| Formula | Symmetry | Method | Formation enthalpy [eV/atom] |
|---|---|---|---|
| ZnSiN2 | No. 156 | DFT-LDA | -0.83 |